First-principles data

compound; symmetry; system; theory; remark; result
AgPt2Si; C2/m; on the lattice of RhPt2Si; r2SCAN meta-GGA; -; density of states within about 0.2 eV of the Fermi level 0.255 states/eV per atom
Hf3NbAl2C2; P3m1; -; DFT (PBEsol); -; "density of states within about 0.2 eV of the Fermi level 0.333 states/eV per atom; shear modulus (Hill average) 112.9 GPa; Young's modulus (Hill average) 272.2 GPa; elastic constant C11 308.2 GPa; elastic constant C12 75.21 GPa; elastic constant C13 88.56 GPa"
cubic CdPd; Pm3̄m; on the lattice of PdIn; HSEsol; -; density of states within about 0.2 eV of the Fermi level 0.343 states/eV per atom
orthorhombic B₂Os; Pmmn; -2% biaxial strain in the (001) plane; AM05; -; "density of states within about 0.2 eV of the Fermi level 0.196 states/eV per atom; energy relative to the unstrained cell 17.09 meV/atom; mean in-plane stress, positive in tension -15.63 GPa"
ZrW2Mo2C5; P3m1; -; HSE06 hybrid DFT; -; density of states within about 0.2 eV of the Fermi level 0.291 states/eV per atom
cubic Al₃Si; Pm3̄m; -; WC; doubtful; "density of states within about 0.2 eV of the Fermi level 0.434 states/eV per atom; mean Fermi velocity 9.981 10⁵ m/s"
211 MAX phase AlCV₂; -; -1% uniaxial strain along [11-20]; DFT-LDA; -; "density of states within about 0.2 eV of the Fermi level 0.538 states/eV per atom; energy relative to the unstrained cell 1.304 meV/atom; uniaxial stress, positive in tension -3.426 GPa"
tetragonal ordered Hf₀.₅Ti₀.₅Al₃; P4/mmm; -; AM05; -; density of states within about 0.2 eV of the Fermi level 0.550 states/eV per atom